Calculated properties

Calculations on a 3-atom Mo cluster on Cu(100) (lowest heaped or upright form) with r2SCAN+rVV10 yield a d<sub>min</sub>(Mo-Mo) in the cluster of 2.24 angstrom, a min. distance to a surface copper atom of 2.57 angstrom, a cluster net charge from Bader analysis of 0.72 e, a net Hirshfeld spin moment of the cluster of 0.3 Bohr magnetons and a cluster–substrate binding energy excluding the relaxation of the detached cluster (positive = bound) of 6.07 eV.

Calculations on Mo_2 supported on Si(100)(2×1)-F, two F per dimer (one on each dimer atom) (lowest-energy structure found, surface reactions included) with r2SCAN+rVV10 (remark: an atom lies within the surface; it reacts with the surface, and a lower structure may well be missing) yield a d<sub>min</sub>(Mo-Mo) in the cluster of 2.34 angstrom, a min. distance to a surface fluorine atom of 1.86 angstrom, a net Hirshfeld spin moment of the cluster of 0.2 Bohr magnetons and a cluster–substrate binding energy excluding the relaxation of the detached cluster (positive = bound) of 5.11 eV.

With r2SCAN+rVV10, we obtain for Mo_5 cluster adsorbed on W(110) (most stable isomer lying flat on the surface) a d<sub>min</sub>(Mo-Mo) in the cluster of 2.49 angstrom, a min. distance to a surface tungsten atom of 2.45 angstrom, a cluster net charge from Bader analysis of -0.35 e, a net Hirshfeld spin moment of the cluster of 0.0 Bohr magnetons and a cluster–substrate binding energy excluding the relaxation of the detached cluster (positive = bound) of 20.09 eV.

With r2SCAN+rVV10, we obtain for Mo_2/(2×2)-O/Ru(0001) (θ_O = 0.25 ML, O at hcp sites) (most stable isomer lying flat on the surface) (remark: the slab's magnetism may be an artefact) a d<sub>min</sub>(Mo-Mo) in the cluster of 2.18 angstrom, a min. distance to a surface oxygen atom of 2.02 angstrom, a cluster net charge from Bader analysis of 1.20 e, a net Hirshfeld spin moment of the cluster of 0.0 Bohr magnetons and a cluster–substrate binding energy excluding the relaxation of the detached cluster (positive = bound) of 5.93 eV.